Computed values

HSE06 ΔSCF on r2SCAN+rVV10 geometries predicts that a Si atom (in a molecule with no bond to the surface; bonded to 3 O and C) of intact adsorbed (3-aminopropyl)triethoxysilane on amorphous SiO$_{2}$ with 4.1 Si-CH$_{3}$ groups/nm² (coverage 0.69 per nm²) (remark: not checked against measurements; one small patch, and a learned potential made the glass) has a core-level Si 2p3/2 binding-energy shift (relative to Si bonded to 3 O and C in gaseous APTES) of -0.43 eV.